Calculations on H atom transfer from adsorbed HCO to the Si-terminated C54-TiSi₂(111) surface, leaving CO* with optB88-vdW//rev-vdW-DF2 (remark: not checked against measurements) yield a reaction energy for separately adsorbed reactants and products of -0.13 eV.
With HSE06 on r2SCAN geometries, we obtain for an H atom (neighbours In at 2.18 Å (which has 5 O); nearest O at 2.67 and 2.68 Å; H at 0.884 Å) at an O vacancy holding two H (charge +1; as H2; the missing O was bonded to 2 In, 1 Ga and 1 Zn; nearest metals Zn at 2.2 Å, Ga at 2.3 Å, In at 2.6 Å, In at 2.6 Å and Ga at 3.2 Å) in low-density amorphous InGaZnO₄ (4.75 g/cm³) (remark: not checked against measurements; a learned potential made the glass; this form is never the stable one in HSE06) an isotropic ¹H HFCC of 263 MHz, an A_min(¹H) (hyperfine principal value of smallest magnitude) of 257 MHz, an intermediate-magnitude principal value of the ¹H hyperfine tensor of 260 MHz and a principal ¹H hyperfine coupling constant of greatest magnitude of 272 MHz.
With r2SCAN+rVV10, we obtain for the removal of one surface atom as Ti(g) on bare TiN(111), ending in Ti (0.93 nm² cell) (remark: not checked against measurements; an upper bound) a lowest removal energy found among the sites, with any ligands supplied by the surface of 6.80 eV.
Calculations on the reaction CH3CC* → CH3C* + C* on Ru(0001) with rev-vdW-DF2 (remark: this method missed its lab check) yield an activation barrier relative to the adsorbed reactant of 0.95 eV.
Calculations on a surface O atom (bonded to Si, and to Mo of the adsorbate; accepting an H bond from O; 0.7 Å below the adsorbate-free surface's top heavy atom) beside reacted Mo(NtBu)2(NMe2)2 (turned into C12H31MoN4 (with H from the slab, on O)) on amorphous SiO2 with 4.1 OH per nm² (coverage 0.34 per nm²) with r2SCAN+rVV10 (remark: one small patch, and a learned potential made the glass; the surface is metastable, as it has a lower form; other products may be lower) yield a r(O-Si) of 1.60 angstrom, a substrate–adsorbate bond distance d(O–Mo) of 2.08 angstrom and a d(H···A) of the H-bond accepted from O of 1.91 angstrom.
With r2SCAN+rVV10, we obtain for OH adsorbed on amorphous HfO2 with 6.7 OH per nm² (0.84 intact molecules per nm²) (remark: one small patch, and a learned potential made the glass) a Q_Bader(adsorbate), net of -0.71 e, a vacuum-level change caused by the adsorbate of 0.14 eV and a magnitude of the net Hirshfeld spin moment on the adsorbate of 0.00 μB.
With r2SCAN ΔSCF on r2SCAN+rVV10 geometries, we obtain for a surface Mo atom (bonded to 10 Mo, and to C of the adsorbate; level with the adsorbate-free surface's top heavy atom; one of 2 alike) beside intact adsorbed thiophene on bare Mo(110) (coverage 0.89 per nm²) (remark: its lab check passed, but had no case like this; at best metastable, as a reacted form is lower) a Mo 3d5/2 core-level binding energy relative to E_F (calibrated against one experimental peak) of 227.74 eV, a binding energy offset of the molybdenum 3d5/2 photoemission peak from the substrate's own peak of -0.16 eV, an initial-state term of ΔE_B(Mo 3d5/2) relative to the substrate line of -0.05 eV and a final-state contribution to the Mo 3d5/2 core-level shift relative to the substrate peak of -0.11 eV.
With r²SCAN, we obtain for an O atom (bonded to 3 In and 1 Zn; to 2 In and 1 Zn without the defect; 3.70 Å from the defect) at an O vacancy holding one H (charge +1; as H on metal; the missing O was bonded to 3 In and 1 Zn; nearest metals Zn at 1.7 Å, In at 2.2 Å, In at 2.5 Å, In at 2.6 Å and In at 3.4 Å) in amorphous In-Ga-Zn oxide (In:Ga:Zn = 3:1:2) (remark: not checked against measurements; a learned potential made the glass; includes a lasting rearrangement of the glass; without the cell's charged background, about 0.2 eV higher per unit of positive charge; with the core hole its sign may differ) an initial-state ΔBE(O 1s) vs. the O mean in the defect-free film of 0.20 eV and an initial-state ΔBE(O 1s) vs. the same atom without the defect of 0.22 eV.